First-principles data

- rhombohedral WY6O12 (R-3): Boltzmann equation in r2SCAN off-diagonal share of the lattice thermal conductivity at 300 K from r2SCAN Boltzmann transport 11.80 %, ratio of κL in the most conductive direction to that in the least conductive at 300 K (Boltzmann transport, r²SCAN) 1.32, smallest eigenvalue of the κL tensor at 300 K (r2SCAN-BTE) 4.09 W/m-K, mean fractional phonon linewidth at T = 300 K from r²SCAN Boltzmann transport calculations 2.47 %, r2SCAN direction-averaged lattice thermal conductivity κL at 300 K 4.53 W/m-K
- Ti5Al2C3 (R-3m): phonons alone in r2SCAN, at 300 K electronic mean free path ℓ at T = 300 K from r²SCAN, with any spin–orbit coupling correction included 12.2 nm, intrinsic (phonon-limited) resistivity ρ at 300 K 15.58 μΩ-cm
- cubic AlCo3 (Fm-3m): r2SCAN mean atomic volume 11.3 Å^3/atom
- tetragonal La2CaSe4 (I-42d): r2SCAN+rVV10 bulk modulus K 62 GPa